Compound; Symmetry; Case; Functional; Remark; A_iso(²⁹Si) [MHz]; Anisotropic ²⁹Si hyperfine constant b (A∥ = a + 2b) [MHz]
4H-SiC; P63mc; Al on Si's site next to a vacancy of C, 4H polytype, charge 0, spin 1/2, on the hexagonal site of C and the quasi-cubic site of Si, about Cs symmetry, nucleus: Si with 4 C at 1.88 to 1.89 Å, 3.04 Å from the atom with the most spin, mean of 2 alike; hybrid DFT (HSE06); the isotropic part lacks core polarization; -21.8; -1.91